Simulation summary

- 2H-MoTe2 (space group P63/mmc), Sr on Mo's site: DD-RSH-CAM (remark: this charge state isn't settled) d_min(Sr–Te), q = +1 2.99 Å, Sr displacement from the ideal lattice site, charge state +1 0.05 Å, d_min(Sr–Te), q = 0 3.01 Å, Sr displacement from the ideal lattice site, charge state 0 0.05 Å, d_min(Sr–Te), q = -1 3.02 Å, Sr displacement from the ideal lattice site, charge state -1 0.05 Å